Computed values

Si3Ge in the P-4m2 structure with 2.08% substitution of Ge by Ga (2.5×10²⁰ cm⁻³), atomically ordered alloy, neutral dopants on a regular lattice, r2SCAN cell of the dopant-free crystal, SOC off
functional: LAK on r2SCAN geometries
remark: the same calculation in HSE06 missed its lab check
hole optical mass from rigid-band filling of the pure host to the same carrier concentration: 0.331 m_0
unscreened intraband plasma energy ħω_p of the dopant-free host with the Fermi level rigidly shifted to the same hole density: 1.02 eV

bulk SiGe (F-43m) in which 3.7% of the silicon sites are occupied by antimony (impurity density 8.7×10²⁰ cm⁻³), atomically ordered alloy, neutral dopants on a regular lattice, r2SCAN cell of the dopant-free crystal, SOC off
functional: r²SCAN
remark: the same calculation in HSE06 missed its lab check
m*e,opt of the undoped host in the RBA at matched carrier density: 0.377 m_0
unscreened plasma energy of the undoped host in the rigid-band approximation at the same electron concentration: 1.78 eV

zinc-blende SiC (3C, F-43m) with 6.25% Sb substitution on the C sublattice (3.0×10²¹ dopants/cm³), without spin-orbit coupling, periodic arrangement of neutral dopant atoms, undoped bulk r2SCAN cell dimensions
functional: TASK on r2SCAN geometries
remark: the same calculation in HSE06 missed its lab check
m*e,opt of the undoped host in the RBA at matched carrier density: 0.385 m_0
unscreened plasma energy of the undoped host in the rigid-band approximation at the same electron concentration: 3.29 eV

Si3Ge in the P-4m2 structure with 0.694% substitution of Si by As (2.5×10²⁰ cm⁻³), ordered alloy, periodic array of neutral dopants, site beside 2 Si and 2 Ge, at the undoped r2SCAN lattice, site symmetry mm2, no spin-orbit coupling
functional: r²SCAN
remark: the same calculation in HSE06 missed its lab check; another form is close in energy, and other methods may prefer it; the sampled k-points may miss some valleys
conductivity effective mass of the undoped host with an equal electron concentration in jellium: 0.436 m_0
unscreened plasma frequency of the undoped host with the same number of electrons in a jellium background: 0.892 eV